formula  space group  theory  formation energy [eV/atom]
ZrTi₂InC  P4/mmm, tetragonal  PBEsol  -0.61
SrMg₃Pd₂  P6/mmm, hexagonal  rev-vdW-DF2  -0.51